{"compound": "a 6-layer stack of BN in Ab Ca Bc Ca Ab Bc stacking", "system": "sites lettered from the bottom, anions in capitals", "method": "rev-vdW-DF2 with spin-orbit coupling", "remark": "not checked against measurements", "projected weight of the lowest-energy conduction band state on layer 5 from the bottom [%]": 38, "projected weight of the lowest-energy conduction band state on layer 6 from the bottom [%]": 32}
{"compound": "a 6-layer stack of WS2 in AbA BcB CaC BcB AbA BcB stacking", "system": "sites lettered from the bottom, anions in capitals", "method": "rev-vdW-DF2 with spin-orbit coupling", "remark": "not checked against measurements", "projected weight of the lowest-energy conduction band state on layer 5 from the bottom [%]": 35, "projected weight of the lowest-energy conduction band state on layer 6 from the bottom [%]": 11}
{"compound": "a 6-layer stack of MoS2 in AbA BcB AbA CaC BcB CaC stacking", "system": "sites lettered from the bottom, anions in capitals", "method": "r²SCAN+rVV10", "remark": "not checked against measurements", "projected weight of the lowest-energy conduction band state on layer 5 from the bottom [%]": 100, "projected weight of the lowest-energy conduction band state on layer 6 from the bottom [%]": 0.00}